When CoCrRh₂(100) surface (I4/mmm, no. 139) (3.7-Å-thick slab) is calculated with HSE06, the magnetic moment per atom is 2.01 μB per atom.
We ran HSE06 on Co₄Rh₃ (Imm2, no. 44) and found that its magnetic moment per atom is 1.62 μB per atom.